{"formula": "PtIn2(111)/NiS(11-20) interface", "xc": "r²SCAN+rVV10", "ideal work of separation (W_sep) [J m-2]": 1.16, "minimum interfacial distance [Å]": 2.39, "work function difference (film minus the substrate) [eV]": -1.28}